DFT results

With r2SCAN, we obtain for a Ga atom (bonded to 4 O; 2.53 Å from the defect) at an O vacancy (charge +2; the missing O was bonded to 1 In and 2 Ga; nearest metals Ga at 2.4 Å, In at 2.5 Å, Ga at 2.5 Å, Zn at 2.9 Å and Zn at 3.3 Å) in amorphous multicomponent oxide with In, Ga and Zn cations in a mole ratio of 1:3:2 (remark: not checked against measurements; a learned potential made the glass; without the cell's charged background, about 0.2 eV higher per unit of positive charge; with the core hole its sign may differ) an initial-state Ga 1s core-level binding energy shift relative to the Ga average in the defect-free film of 0.35 eV and a defect-induced initial-state shift in the Ga 1s binding energy of the same atom of 0.21 eV.

Calculations on a Ga atom (neighbours O at 1.88, 1.91, 1.96 and 2.21 Å; H at 1.56 Å; nearest metal Ga at 2.79 Å; 1.56 Å from the defect) at interstitial H (charge -1; as H on metal; nearest metals Ga at 1.6 Å, In at 2.1 Å, Ga at 3.0 Å, Ga at 3.1 Å and Ga at 3.4 Å) in amorphous indium gallium oxide with an atomic In:Ga ratio of 2:1 with LAK on r²SCAN geometries (remark: such values missed their lab check; a learned potential made the glass; usually not the lowest form at this charge) yield a ⁷¹Ga QCC (C_Q) of 12.6 MHz and a η (EFG) of 0.68.

With RPBE, we obtain for the complex formed by Se-site N and Se-site N (N_Se–N_Se) in 2H-tungsten(IV) selenide (2H polytype, at the measured lattice, charge 0, Cs symmetry, local vibrational mode: the highest of 8, shared by the defect's N and N) a wave number within the harmonic approximation of 591 1/cm.

Calculations on randomly placed Co atoms on Si sites in CoSi (P213) (3.1 per 100 lattice sites, or 6% of the Si sites, begun with parallel moments) with PBEsol yield an average magnitude of the atomic magnetic moments of 0.11 Bohr magnetons and a largest local magnetic moment magnitude of 1.69 Bohr magnetons.

Calculations on a C atom (bonded to H, 2 C and Ru, and to Rh of the surface) of intact adsorbed Ru(EtCp)2 on adsorbate-free Rh (111) facet (coverage 1.01 × 10¹⁴ cm⁻²) with r²SCAN on r²SCAN+rVV10 geometries (remark: partly dissociated, with a bond stretched by over 18%) yield a net Bader charge of the core-ionized carbon atom, core-hole charge included of -1.08 e and a change in adsorbate Bader electron population from the ground state to the core-hole state (overestimates electron transfer) of 0.96.

Calculations on a freestanding 2.05-nm-diameter nanowire oriented along the [100] direction of Nb (niobium metal) (Im-3m) (60 atoms in one repeat length) with r2SCAN (remark: this method missed its lab check on elements' work functions) yield a WF of 3.97 eV.

With harmonic transition-state theory on RPBE//rev-vdW-DF2, we obtain for the reaction cyclo[CH2CH2CH2CHCHCH]* → chd* + H* on Al/Ru-terminated RuAl(110) (chd: 1,3-cyclohexadiene) a base-10 logarithm of the forward reaction rate constant in s⁻¹ at 200 °C of 11.1, a base-10 logarithm of the forward reaction rate constant in s⁻¹ at 300 °C of 11.4, a base-10 logarithm of the forward reaction rate constant in s⁻¹ at 400 °C of 11.7 and a log10 of the reverse rate constant in s⁻¹ at 300 °C, per site at unit coverages of 8.0.

Calculations on Al on Ga's site next to Li on Ga's site in wurtzite GaN (P63mc) (charge 0, spin 1, about C1 symmetry, nucleus: Ga with 4 N at 1.93 to 1.95 Å, 1.95 Å from the atom with the most spin, the higher in isotropic coupling's size of 2 such) with DD-PBE0 on HSE06 geometries yield a ⁶⁹Ga quadrupolar coupling constant CQ of 12.6 MHz and a Voronoi spin population of the atom of -0.005 electrons.

Calculations on a Zn atom (bonded to 4 O; 3.98 Å from the defect) at interstitial H (charge +1; as a hydroxyl; nearest metals Zn at 2.4 Å, Zn at 2.4 Å, Zn at 2.6 Å, Zn at 2.6 Å and In at 2.7 Å) in amorphous indium zinc oxide with an atomic In:Zn ratio of 1:5 with r2SCAN (remark: such values missed their lab check; a learned potential made the glass) yield a C_Q (e²qQ/h) of ⁶⁷Zn of 13.3 MHz and a η (EFG) of 0.51.

Calculations on nickel interstitial in amorphous Si4O5N2 (in charge state +2, EF = (E_VBM + E_CBM)/2, averaged over the most favourable site per cell) with r2SCAN (remark: not checked against measurements; a learned potential made the glass) yield a dissolution energy relative to bulk Ni of 3.66 eV and a solution energy (atomic Ni reference) of -0.94 eV.

With r²SCAN with a full core hole, we obtain for an O atom (neighbours In at 2.01 Å (which has 5 O), In at 2.08 Å (5 O), In at 2.59 Å (6 O)) in low-density non-crystalline InGaZnO4 (mass density 5.53 g/cm³) (quenched sample no. 4, free of defects, convolved with a 1 eV broadening function, energies calibrated on the observed peak of ZnO) (remark: not checked against measurements; a learned potential made the glass) a X-ray absorption cross-section σ at O K-edge peak 1 of 4 of 0.91 Mb, an absolute height of the 2nd of 4 peaks in the oxygen K-edge absorption spectrum of 0.58 Mb, an O K-edge XAS peak height (absolute cross section, 3rd of 4 peaks) of 0.67 Mb and an O K-edge absorption cross section at the 4th of 4 peaks of 0.42 Mb.

With r2SCAN, we obtain for La on Zr's site in HfZrO4 (Pc) (net spin 3 μB at charge +2 and 2 μB at charge +1) (remark: the same atoms are lower as another defect; the spin is unsure; one charge would lose its carrier to a band; from an extrapolated curve; such values missed their lab check) a Franck–Condon energy EFC in final charge state +2, from the ground-state geometry of initial charge state +1 of 0.63 eV and a Huang–Rhys factor in charge state +2, starting from the geometry of charge state +1 of 18.

With rev-vdW-DF2, we obtain for the reaction Ni(CH2CHCH2)(Cp)* → Ni(Cp)* + CH2CHCH2* on Ni/Si-terminated NiSi(111) precovered with 2.6 Si per nm² (surface cell area 1.16 nm²) (remark: this method missed its lab check on clean surfaces' barriers) an activation energy from the adsorbed reactant of 0.50 eV.

With r²SCAN+rVV10, we obtain for one Si atom on free-standing graphene with a 21.8° tilt boundary of pentagons and heptagons (remark: barely checked against measurements; a lower site may be missing) a binding energy at the most stable site (relative to the free atom, positive if bound) of 1.59 eV and a relative stability vs an adatom on the pristine sheet at the deepest site (negative = more stable) of -1.02 eV.

Calculations on polar orthorhombic (Pca21) HfO2 with Ca on 3.12% of the cation sites and Mo on 3.12% of the cation sites (stress-free, one quasi-random Hf30CaMoO64 cell, uniform polarization reversal with the polar and spacer layers swapping roles) with HSE06 on r²SCAN+rVV10 geometries (remark: another path to the same state is lower) yield a calculated band gap Eg (at the transition state) of 3.56 eV.

With DD-PBE0 on HSE06 geometries, we obtain for La on Zr's site next to Nb on Zr's site in monoclinic ZrO2 (P21/c) (charge +1, spin 1/2, about C1 symmetry, nucleus: Zr with 7 O at 2.03 to 2.32 Å, 2.23 Å from the atom with the most spin) (remark: a lower, rearranged state exists; the isotropic part is numerically unsure by about 3 MHz; the isotropic part lacks core polarization) an isotropic ⁹¹Zr HFCC of -4.88 MHz.

With r²SCAN on HSE06 geometries, we obtain for Ta on Hf's site next to interstitial H in monoclinic HfO2 (P21/c) (charge +1, spin 1/2, about C1 symmetry, nucleus: O with 1 Ta at 2.09 Å and 3 Hf at 2.15 to 2.26 Å, 2.09 Å from the atom with the most spin) (remark: this charge is never the stable one; in a test radical the isotropic part was over 25% off the all-electron value) a ¹⁷O A_iso of -5.52 MHz and a ¹⁷O dipolar hyperfine coupling T (A∥ = a_iso + 2T) of -7.20 MHz.

Calculations on a surface Mo atom (bonded to 10 Mo, and to Si of the adsorbate; level with the adsorbate-free surface's top heavy atom; one of 4 alike) beside reacted SiBr4 (split into BrSi (on Mo) and 3 × Br (on Mo)) on adsorbate-free Mo (110) facet (coverage 0.89 × 10¹⁴ cm⁻²) with r²SCAN on r²SCAN+rVV10 geometries (remark: other products may be lower) yield a ground-state q_Bader(Mo) of -0.01 e, a net Bader charge of the core-ionized molybdenum atom, core-hole charge included of -0.50 e and a range (max − min) of Mo 3d5/2 shifts over like atoms in the initial-state approximation of 0.30 eV.

With RPBE on r²SCAN+rVV10 geometries, we obtain for wurtzite AlN(0001) sandwiched between short-circuited Ru(0001) electrodes (8 cation planes thick, hcp Ru strained to fit the film, abrupt single-domain model, with 2/3 N added for each outermost cation at its top interface, at the top electrode) (remark: the same calculation in r2SCAN+rVV10 missed its lab check; includes any change in the interface's bonding) an n-type SBH difference between polarization states (away from minus toward the electrode) of -1.15 eV.

With transition-state theory on RPBE//r²SCAN+rVV10, we obtain for the reaction O-SnBr3* + H2O → O-SnBr2(OH)* + HBr (co-reactant's ligand exchange; following O-H* + SnBr4 → O-SnBr3* + HBr; the grafted Sn is bonded to one O and one OH of the surface) on OH-covered bixbyite In2O3(111), bridging OH site density 3.4 per nm² (1.78 nm² surface cell) (remark: r2SCAN+rVV10 missed its lab check on barriers; a higher saddle may lie on the way; a lower path may exist; the barrier may be largely the molecule's release from another site) a log₁₀ of the rate of crossing the barrier from the gas, per free site, in s⁻¹, at p = 1 Torr and T = 200 °C of -5.8, a log₁₀ of the rate of crossing the barrier from the gas, per free site, in s⁻¹, at p = 1 Torr and T = 300 °C of -4.3, a log₁₀ of the rate of crossing the barrier from the gas, per free site, in s⁻¹, at p = 1 Torr and T = 400 °C of -3.1, a log10 of the rate coefficient in s⁻¹ for crossing the barrier out of the adsorbed state at 100 °C of -2.4, a log10 of the rate coefficient in s⁻¹ for crossing the barrier out of the adsorbed state at 200 °C of 1.0 and a log10 of the rate coefficient in s⁻¹ for crossing the barrier out of the adsorbed state at 300 °C of 3.3.

Calculations on a C atom (bonded to 1 B at 1.66 Å and 3 Si at 1.88 to 1.98 Å; bonded to the added B; 1.3 Å into the 4H-SiC from the interface at the Si face (0001) of 4H-SiC) at a Si dangling bond (backed by three C) with B in place of the Si (charge 0; 1.2 Å into the 4H-SiC from the interface at the Si face (0001) of 4H-SiC) in a stack of SiO2 on the polar planes of SiC (4H polytype) with HSE06 (remark: one small model of the interface) yield a q_IAO(C) in the ground state of -0.85 e.

With r2SCAN, we obtain for thallium interstitial in amorphous Al2O3 (in charge state +1, EF = (E_VBM + E_CBM)/2, averaged over the most favourable site per cell) (remark: not checked against measurements; a learned potential made the glass; the glass settled further in some cells) a dissolution energy relative to bulk Tl of 0.87 eV and a solution energy (atomic Tl reference) of -1.22 eV.

With r2SCAN, we obtain for a Ga atom (bonded to 4 O; 3.11 Å from the defect) at interstitial H (charge -1; as H on metal; nearest metals Ga at 1.6 Å, Ga at 1.6 Å, Ga at 2.5 Å, Ga at 3.1 Å and Ga at 3.3 Å) in amorphous multicomponent oxide with In, Ga and Zn cations in a mole ratio of 1:4:1 (remark: such values missed their lab check; a learned potential made the glass; usually not the lowest form at this charge; includes a lasting rearrangement of the glass) a ⁷¹Ga QCC (C_Q) of -25.1 MHz and a η (EFG) of 0.37.

With r²SCAN ΔSCF on r²SCAN+rVV10 geometries, we obtain for a Ta atom (in C8H24N4Ta; bonded to 4 N, and to F of the surface) of reacted Ta(NMe2)5 (split into C8H24FN4Ta (with F from the slab, with no bond to the surface) and C2H6N (on Si)) on silicon (100) surface in the 2×1 reconstruction with one fluorine atom bonded to each dimer atom (coverage 0.85 × 10¹⁴ cm⁻²) (remark: not checked against measurements; other products may be lower; less sure for a transition metal in a compound) a Ta 4f7/2 core-level binding-energy shift relative to Ta with 5 N neighbours in gaseous PDMAT of 0.95 eV, an initial-state part of the Ta 4f7/2 shift (relative to Ta bonded to 5 N in gaseous Ta(NMe2)5) of 1.76 eV and a final-state (screening) part of the Ta 4f7/2 shift (relative to Ta bonded to 5 N in gaseous Ta(NMe2)5) of -0.81 eV.